* HfF4(-111), reaction Hf(OCH3)3* + F* → Hf vacancy + HfF(OCH3)3(g) at a top Hf atom (originally bonded to 6 F), 1.78 nm² cell: HSE06-D3(BJ)//r²SCAN+rVV10 (remark: not checked against measurements) energy to desorb the etch product 3.52 eV
* InF₃ (011̄2) surface, reaction In(CH3CN)* + 3 F* → In vacancy + InF3(CH3CN)(g) at a top In atom (originally bonded to 6 F), 1.17 nm² surface cell: r²SCAN+rVV10 (remark: not checked against measurements) energy to desorb the etch product 4.76 eV
* 6-coordinate surface site on α-AlF₃(011̄2), reaction Al(OH)3* → Al vacancy + Al(OH)3(g) at a top Al atom (originally bonded to 6 F), 1.92 nm² surface cell: RPBE//r²SCAN+rVV10 (remark: not checked against measurements; a state may be metastable) energy to desorb the etch product 4.02 eV